Computed values

Formula  Symmetry  Case  Theory  Remark  Result  observed
ZrMoO<sub>4</sub>  I4<sub>1</sub>/amd, no. 141  -  DFT-r2SCAN  -  average volume per atom 10.5 A^3/atom  -
Zn7S4Se3  R3m  As substituting for Se (site 1 of 3), 1 in 9  DFT-r2SCAN  -  energy of substitution 2.12 eV  -
ordered In<sub>0.5</sub>Ga<sub>0.5</sub>S  I4/mcm, no. 140  Cd<sub>Ga</sub> defect, 1 in every 8 substituted  DFT-r2SCAN  -  unit-cell parameter a 7.800 Å; c 6.006 Å; average distance from the dopant site to its 4 nearest neighbors 2.516 Å; atomic volume change ΔΩ/Ω<sub>0</sub> -0.663 %  -
HfTaCN  P3m1, no. 156  O<sub>C</sub> defect, 1 in every 9 substituted  r2SCAN+rVV10  -  near-Fermi-level density of states (DOS, window half-width ≈ 0.4 eV) 0.245 states/eV per atom  -
PbN3Br  Pnma  -  DFT-r2SCAN  -  unit-cell parameter a 7.943 Å; unit cell dimension b 4.264 Å; c 11.27 Å  -
B2 CoGa  Pm-3m  -  DFT-r2SCAN  -  near-Fermi-level density of states (DOS, window half-width ≈ 0.4 eV) 0.581 states/eV per atom  -
TiTaMoRu  F-43m, no. 216  Bi<sub>Ta</sub> defect, 1 in every 8 substituted  DFT-HSE06  -  energy of substitution 2.05 eV  -
HfTe<sub>3</sub>  P2<sub>1</sub>/m, no. 11  Na<sub>Hf</sub> defect, 1 in every 8 substituted  r2SCAN+rVV10  -  energy of substitution 2.64 eV  -
Sb6Se4S2Te3  P-1  -  r2SCAN-L  doubtful: it includes the strain energy of another functional's geometry  formation energy per atom -0.16 eV per atom  -
NaPb<sub>4</sub>B<sub>3</sub>N<sub>6</sub>  Im-3m, no. 229  -  HISS  -  bulk modulus B 87 GPa  -
(110) Pd<sub>5</sub>Cu<sub>4</sub> surface  I4/mmm, no. 139  d<sub>slab</sub> = 17.0 Å  DFT-PBEsol  doubtful  near-Fermi-level density of states (DOS, window half-width ≈ 0.2 eV) 0.852 states/eV per atom  -
TaGe<sub>2</sub>  P3<sub>2</sub>12, no. 153  In<sub>Ge</sub> defect, 1 in every 18 substituted  DFT-r2SCAN  -  unit-cell parameter a 4.989 Å; c 6.791 Å; average distance from the dopant site to its 10 nearest neighbors 2.853 Å; atomic volume change ΔΩ/Ω<sub>0</sub> 1.473 %  -
(10-10) Co<sub>2</sub>Ag surface  P-3m1, no. 164  d<sub>slab</sub> = 6.8 Å  DFT-r2SCAN  -  magnetic moment 1.25 μ_B/atom  -
ZnSnSb<sub>2</sub>  I-42d, no. 122  Si<sub>Zn</sub> defect, 1 in every 8 substituted  vdW-DF2  doubtful  net μ<sub>spin</sub> per cell 0.433 Bohr magnetons; highest spin moment of any atom 0.019 Bohr magnetons  -
Sr2CaAu  Pnma  (010) surface, 20.6 Å film  r2SCAN+SOC  doubtful: it includes the strain energy of another functional's geometry  specific surface energy 0.45 J m⁻²  -
Cu<sub>3</sub>In<sub>2</sub>  P-3m1, no. 164  neutral V<sub>In</sub> defect, 45-atom simulation cell, Cu-rich chemical potentials  vdW-DF2  doubtful: it includes the strain energy of another functional's geometry  formation energy E<sub>f</sub> -0.22 eV  -
(110) YTaN<sub>2</sub>O surface  Pnma, no. 62  d<sub>slab</sub> = 9.2 Å  r2SCAN+rVV10  -  ionization potential 5.60 eV  -
ordered In<sub>0.5</sub>Ga<sub>0.5</sub>P<sub>0.375</sub>As<sub>0.625</sub>  P3m1, no. 156  Si<sub>Ga</sub> defect (site 3 of 4), 1 in every 12 substituted  MACE-MPA-0+D3(BJ) (machine-learned potential)  -  energy of substitution 0.88 eV  -
Ca2CrSbO6  P21/c  -  WC  doubtful  orientationally averaged effective hole mass (harmonic average) 2.442 m₀  -
(100) α-USi<sub>2</sub> surface  -  d<sub>slab</sub> = 3.8 Å  DFT-PBEsol  -  WF 3.58 eV  USi2 (phase not stated): work function 3 eV (thermionic emission)
Ba4Ga  I4/m  -  DFT-PBEsol  -  near-Fermi-level density of states (DOS, window half-width ≈ 0.2 eV) 0.910 states/eV per atom  -
Mg2Cd3STe4  Cm  -  DFT-PBEsol  -  frequency of the lowest Γ-point optical mode (negative values denote imaginary frequencies) 33.33 1/cm  -
Sc<sub>2</sub>HfPd<sub>3</sub>Ge<sub>3</sub>  Amm2, no. 38  -  DFT-PBEsol  -  average volume per atom 16.6 A^3/atom  -
Co<sub>4</sub>PdSe<sub>8</sub>  I-4m2, no. 119  neutral V<sub>Co</sub> defect, 26 atoms/cell  DFT-HSE06  -  near-Fermi-level density of states (DOS, window half-width ≈ 0.4 eV) 0.330 states/eV per atom  -